| Formula | Space group | System | Functional | Remark | Result | measured |
|---|---|---|---|---|---|---|
| orthorhombic InGaNSb | No. 25 | - | MACE-MPA-0 (machine-learned potential) | doubtful: it relaxed to a cell whose proportions differ from the given one's by over 8% | min. optical phonon freq. at Γ (imag. as negative) 68.74 cm^-1 | - |
| tetragonal zinc gallium selenide (ZnGa₂Se₄) | No. 82 | on the lattice of ZnIn2Se4 | PBE | - | min. optical phonon freq. at Γ (imag. as negative) 74.89 cm^-1 | - |
| hcp Ag | P63/mmc | +1.5% biaxial strain in the (0001) plane, other dimensions held | PET-OMat-S (machine-learned potential) | - | min. optical phonon freq. at Γ (imag. as negative) 69.13 cm^-1 | - |
| tetragonal TiTaC₂ | No. 123 | - | PBE | - | min. optical phonon freq. at Γ (imag. as negative) 232.7 cm^-1 | - |
| hexagonal Hf₃Co₃Ge₂Si | No. 189 | - | PET-OMat-S (machine-learned potential) | - | min. optical phonon freq. at Γ (imag. as negative) 53.25 cm^-1 | - |
| tetragonal diindium pentatelluride (In₂Te₅) | No. 87 | - | PBEsol | - | min. optical phonon freq. at Γ (imag. as negative) 38.77 cm^-1 | - |
| CsAuSe | Cmcm | +2.25% biaxial strain in the (001) plane | r2SCAN | - | min. optical phonon freq. at Γ (imag. as negative) 10.88 cm^-1 | - |
| omega-phase titanium | - | at 4 GPa | MEAM (force field) | - | min. optical phonon freq. at Γ (imag. as negative) 68.85 cm^-1 | - |
| monoclinic chromium(II) bromide (CrBr₂) | No. 12 | at 3 GPa | rVV10 | not the ground state | min. optical phonon freq. at Γ (imag. as negative) 81.47 cm^-1 | - |
| h-BN-type magnesium oxide | - | at 4 GPa | rigid-ion Morse (force field) | - | min. optical phonon freq. at Γ (imag. as negative) 260.7 cm^-1 | - |
| B2 cobalt aluminide | No. 221 | +1% biaxial strain in the (001) plane, other dimensions held | CHGNet 0.3.0 (machine-learned potential) | - | min. optical phonon freq. at Γ (imag. as negative) 212.0 cm^-1 | - |
| tetragonal ordered CuAl₀.₅Ga₀.₅S₂ | No. 82 | -3% biaxial strain in the (001) plane | PBE | - | min. optical phonon freq. at Γ (imag. as negative) 81.08 cm^-1 | - |
| Zr6TiTe2 | P-62m | - | SevenNet-0 (machine-learned potential) | - | min. optical phonon freq. at Γ (imag. as negative) 64.81 cm^-1 | - |
| SrPbHf2O6 | P4/mmm | - | PBE | - | min. optical phonon freq. at Γ (imag. as negative) -83.19 cm^-1 | - |
| NaZn2 | P6/mmm | - | revPBE | - | min. optical phonon freq. at Γ (imag. as negative) 14.06 cm^-1 | - |
| orthorhombic ordered Ta₀.₅Nb₀.₅As | No. 44 | +1% biaxial strain in the (001) plane, other dimensions held | PBEsol | - | min. optical phonon freq. at Γ (imag. as negative) 130.1 cm^-1 | - |
| marcasite-type RuAs2 | Pnnm | +3% biaxial strain in the (001) plane | SevenNet-l3i5+D3(BJ) (machine-learned potential) | - | min. optical phonon freq. at Γ (imag. as negative) 86.41 cm^-1 | - |
| cubic AuMnSi | No. 216 | - | r2SCAN | - | min. optical phonon freq. at Γ (imag. as negative) 197.9 cm^-1 | - |
| hexagonal close-packed lutetium | - | - | PBEsol | - | min. optical phonon freq. at Γ (imag. as negative) 73.18 cm^-1 | - |
| hexagonal ordered Sn₀.₅Ge₀.₅ | No. 186 | - | GFN1-xTB (tight binding) | - | min. optical phonon freq. at Γ (imag. as negative) 27.25 cm^-1 | - |
| tetragonal GeZrO₄ | No. 115 | - | MACE-MPA-0 (machine-learned potential) | - | min. optical phonon freq. at Γ (imag. as negative) -69.01 cm^-1 | - |
| zinc-blende gallium nitride | No. 216 | -1.5% uniaxial strain along [111] | PBE | - | min. optical phonon freq. at Γ (imag. as negative) 516.8 cm^-1; direction-averaged optical dielectric constant 6.087 | unstrained GaN (zinc blende, F-43m): electronic permittivity 5.35 (single crystal, 300 K) |
| tetragonal Pb₂Ru₂O₅ | No. 123 | - | MACE-MPA-0 (machine-learned potential) | - | min. optical phonon freq. at Γ (imag. as negative) -157.8 cm^-1 | - |
| WO3 | Pm-3m | +1.5% biaxial strain in the (110) plane | SevenNet-0 (machine-learned potential) | - | min. optical phonon freq. at Γ (imag. as negative) -199.8 cm^-1 | - |